Simulation summary

formula; system; method; remark; E(+1/-1) − EV, with EV of In0.5Ga0.5As [eV]
As on Ga's site with added H near the interface of Al2O3 on cation-terminated In0.5Ga0.5As(001); 3.1 Å into the In0.5Ga0.5As from interface 1, the upper cation-terminated (001) face of In0.5Ga0.5As against Al2O3; TASK; "one site in one model; the passivant doesn't stay bonded at the defect; its depth differs with its charge; the same calculation in HSE06 missed its lab check"; 0.77